Simulation summary

Q: What does r2SCAN give for B2Fe8LuSc (space group #191) (remark: the magnetic order is undecided)?
A: The largest atom-resolved magnetic moment is 2.70 μ_B, the μ_0M_s is 0.00 T, the magnitude of the spin polarization at the Fermi level is 0.00 % and the ferromagnetic stabilization energy relative to the lowest competing magnetic order is -6 meV per magnetic atom.

Task: estimate the r2SCAN result for Ba3N10 (space group #12).
Answer: largest atom-resolved magnetic moment 0.11 μ_B, μ_0M_s 0.00 T, magnitude of the spin polarization at the Fermi level 0.00 % and ferromagnetic stabilization energy relative to the lowest competing magnetic order -6.8 meV per magnetic atom

Task: estimate the r2SCAN+U+rVV10 result for I6NaVW (space group #84).
Answer: largest atom-resolved magnetic moment 2.63 μ_B, μ_0M_s 0.00 T and ferromagnetic stabilization energy relative to the lowest competing magnetic order -76 meV per magnetic atom

Task: estimate the r2SCAN+U result for Mn2O5Y2 (space group #62).
Answer: largest atom-resolved magnetic moment 4.14 μ_B, μ_0M_s 0.00 T and ferromagnetic stabilization energy relative to the lowest competing magnetic order -43 meV per magnetic atom

Q: What does r2SCAN+U give for O4TcTi (space group #14)?
A: The largest atom-resolved magnetic moment is 1.59 μ_B, the μ_0M_s is 0.00 T and the ferromagnetic stabilization energy relative to the lowest competing magnetic order is -114 meV per magnetic atom.

Q: What does r2SCAN give for B5CrV2 (space group #63)?
A: The largest atom-resolved magnetic moment is 1.18 μ_B, the μ_0M_s is 0.00 T, the magnitude of the spin polarization at the Fermi level is 0.00 % and the ferromagnetic stabilization energy relative to the lowest competing magnetic order is -57 meV per magnetic atom.

Q: What does r2SCAN+U give for O2W (space group #136)?
A: The largest atom-resolved magnetic moment is 1.01 μ_B, the μ_0M_s is 0.67 T, the magnitude of the spin polarization at the Fermi level is 100 % and the ferromagnetic stabilization energy relative to the lowest competing magnetic order is 59.5 meV per magnetic atom.

Q: What does r2SCAN give for C3Co2La3 (space group #139)?
A: The largest atom-resolved magnetic moment is 1.55 μ_B, the μ_0M_s is 0.00 T, the magnitude of the spin polarization at the Fermi level is 0.00 % and the ferromagnetic stabilization energy relative to the lowest competing magnetic order is -137 meV per magnetic atom.